First-principles data

When Si2Br in R-3m is calculated with r²SCAN+rVV10, the crystal density is 3.082 g/cm³, the mean nearest-neighbour (NN) spacing is 2.271 Å, the a-axis lattice constant is 3.870 Å, the c lattice constant is 33.91 Å and the mean distance between the Br site and its first-shell neighbors is 2.229 Å.
We ran r²SCAN+SOC on BaScPd2Ga2 in P-3m1 (on the lattice of BaYPd2Ga2) and found that its DOS near EF (about ±0.2 eV) is 0.786 states/eV per atom.
We ran r²SCAN+D3(BJ)-ATM on V3S5Se in #156 and found that its net spin moment is 0.32 μ_B/atom.
We ran PET-OMAD-S+D3(BJ) (machine-learned potential) on Na2HgBr3Cl in #38 and found that its isotropic shear modulus μ (Hill approximation) is 9.82 GPa, its Hill-averaged Young's modulus is 25.08 GPa, its max. Γ phonon freq. (computed cell) is 228.5 1/cm, its formation energy referenced to the Cmmm phases of Na2HgBr4 and Na2HgCl4 is 6.705 meV per atom, its Poisson's ratio (Hill) is 0.277 and its longitudinal sound speed in the polycrystalline material is 2.601 km/s.